Compound, Case, Theory, Remark, Result
wurtzite Al₀.₆₇Sc₀.₃₃N with 8.33% Si on the cation sublattice and 8.33% C on the anion sublattice, "no applied stress, one quasirandom Al₂₈Sc₁₆Si₄C₄N₄₄ supercell, lowest-energy route found for polarity inversion of 48 f.u., path unconstrained", HSE06 on r2SCAN+rVV10 geometries, not checked against measurements, switching barrier 62.3 meV per formula unit
Sn-alloyed polar Pca2₁ HfO₂ with Sn on 6.25% of cation sites, "ε = 0% (biaxial), (111) film, Hf₃₀Sn₂O₆₄ SQS supercell, uniform P reversal, spacer and polar layers trading places", DFT (PBEsol), not checked against measurements, "switching barrier 69.9 meV per formula unit; energy of the reversed state relative to the start, with the dopants left in place 0.0 meV per formula unit; spontaneous polarization (half the charge switched along c) 52.9 μC/cm²"
Mg-Zr co-doped wurtzite AlN with 16.7% Mg and 16.7% Zr on the cation sites, "(0001) layer, +3% biaxial strain, one quasi-random Al₃₂Mg₈Zr₈N₄₈ structure, lowest polarization-inversion path found with no constraint on the path, 48 formula units", r2SCAN meta-GGA, not checked against measurements, switching barrier 44.5 meV per formula unit
wurtzite AlN with Ca on 8.33% of the cation sites and Ti on 8.33% of the cation sites, "(0001) film at +2% biaxial strain, one quasi-random Al40Ca4Ti4N48 cell, uniform polarization reversal through the layered hexagonal structure", DFT-LDA, not checked against measurements, "switching barrier 189.1 meV per formula unit; energy of the reversed state relative to the start, with the dopants left in place 14.5 meV per formula unit; spontaneous polarization (half the charge switched along c) 116.1 μC/cm²"
substoichiometric polar Pca2_1 ZrO₂ with uncompensated oxygen vacancies occupying 1.56% of the O sublattice, "(111) film at -2% biaxial strain, Zr32O63 cell, lowest unconstrained path found for polarization reversal in 32 formula units", r2SCAN meta-GGA, not checked against measurements; a path that begins at a vacancy wasn't tried, switching barrier 26.3 meV per formula unit
HfO₂ (polar orthorhombic Pca2₁) doped with Gd on 6.25% of the cation sublattice and charge-balanced by vacancies on 1.56% of O sites, "(111) layer, +2% biaxial strain, one quasi-random Hf₃₀Gd₂O₆₃ structure, lowest polarization-inversion path found with no constraint on the path, 32 formula units", r2SCAN meta-GGA, not checked against measurements, switching barrier 34.7 meV per formula unit
wurtzite ZnO containing 8.33 at.% beryllium relative to total cations, "(0001) layer, +1% biaxial strain, one quasi-random Zn₄₄Be₄O₄₈ structure, lowest polarization-inversion path found with no constraint on the path, 48 formula units", r2SCAN+rVV10, not checked against measurements, switching barrier 59.7 meV per formula unit
"wurtzite ZnO doped with Ge (4.17% of cation sites), charge-compensated by cation vacancies (4.17% of cation sites)", "fully relaxed, one Zn₄₄Ge₂O₄₈ SQS, uniform switching through the layered hexagonal (P6_3/mmc) structure", DFT-LDA, not checked against measurements, "switching barrier 89.9 meV per formula unit; energy of the reversed state relative to the start, with the dopants left in place 0.0 meV per formula unit; spontaneous polarization (half the charge switched along c) 87.3 μC/cm²"
polar orthorhombic (Pca21) HfO2 with Ba on 3.12% of the cation sites and Ta on 6.25% of the cation sites, "stress-free, one quasi-random Hf29Ta2BaO64 cell, uniform polarization reversal with oxygen crossing the cation planes, through Pbcm", DFT-LDA, not checked against measurements, "switching barrier 144.0 meV per formula unit; energy of the reversed state relative to the start, with the dopants left in place 0.2 meV per formula unit; spontaneous polarization (half the charge switched along c) 66.7 μC/cm²"
wurtzite AlN with Ga on 4.17% of the cation sites and Y on 4.17% of the cation sites, "stress-free, one quasi-random Al44Ga2Y2N48 cell, uniform polarization reversal through the layered hexagonal structure", r2SCAN+rVV10, not checked against measurements, "switching barrier 237.1 meV per formula unit; energy of the reversed state relative to the start, with the dopants left in place 0.8 meV per formula unit"
Ca-Hf co-doped wurtzite Al₀.₆₇Sc₀.₃₃N with 4.17% Ca and 4.17% Hf on the cation sites, "fully relaxed, one Al₂₈Sc₁₆Hf₂Ca₂N₄₈ SQS, uniform switching through the layered hexagonal (P6_3/mmc) structure", DFT (PBEsol), not checked against measurements, "switching barrier 40.5 meV per formula unit; energy of the reversed state relative to the start, with the dopants left in place 12.0 meV per formula unit; spontaneous polarization (half the charge switched along c) 100.6 μC/cm²"
substoichiometric polar Pca2_1 HfO₂ with uncompensated oxygen vacancies occupying 3.12% of the O sublattice, "(001)-oriented film under -2% in-plane biaxial strain, Hf₃₂O₆₂ cell, homogeneous switching through the tetragonal structure", r2SCAN+rVV10, not checked against measurements, "switching barrier 82.1 meV per formula unit; energy of the reversed state relative to the start, with the dopants left in place 0.0 meV per formula unit; spontaneous polarization (half the charge switched along c) 60.9 μC/cm²"